double perovskite AuAgCs2Cl6 (I4/mmm, tetragonal), ε_[001] = +2.4%, uniaxial by DFT-PBEsol → lowest ω_opt(Γ) (< 0 if imaginary) 33.67 1/cm
La4SnSe3 (I4/mmm) by PET-OMat-S (machine-learned potential) → lowest ω_opt(Γ) (< 0 if imaginary) 62.59 1/cm
cubic AlIrZrCa (F-43m, cubic) by DFT-PBEsol → lowest ω_opt(Γ) (< 0 if imaginary) 137.3 1/cm, double refraction (ne − no) 0.000
tetragonal Mn5VTa4 (P4/mmm, tetragonal) by DFT-PBEsol → lowest ω_opt(Γ) (< 0 if imaginary) 50.99 1/cm
monoclinic SrS4 (C2/c, monoclinic) by SevenNet-l3i5 (machine-learned potential) → lowest ω_opt(Γ) (< 0 if imaginary) -154.3 1/cm
tetragonal GaZn2LiS4 (I-42m, tetragonal) by MACE-MPA-0+D3(BJ) (machine-learned potential) → lowest ω_opt(Γ) (< 0 if imaginary) 97.38 1/cm
trigonal CuPd2Sc3 (P-3m1, trigonal) by MACE-MPA-0 (machine-learned potential) → lowest ω_opt(Γ) (< 0 if imaginary) 54.34 1/cm
tetragonal Lu5Se4P (I4/mmm, tetragonal) by DFT-PBEsol → lowest ω_opt(Γ) (< 0 if imaginary) 35.89 1/cm
triclinic Cu13Pd2 (P-1, triclinic) by DFT-PBEsol → lowest ω_opt(Γ) (< 0 if imaginary) 103.0 1/cm
Cu6SbSn (P-6m2) by DFT-PBEsol → lowest ω_opt(Γ) (< 0 if imaginary) 84.98 1/cm
trigonal Pb2Zr6O (P-3m1, trigonal) by PET-MAD-S 1.6 (machine-learned potential) → lowest ω_opt(Γ) (< 0 if imaginary) 70.78 1/cm
tetragonal PbB2S4 (I422, tetragonal) by DFT-r2SCAN → lowest ω_opt(Γ) (< 0 if imaginary) 37.93 1/cm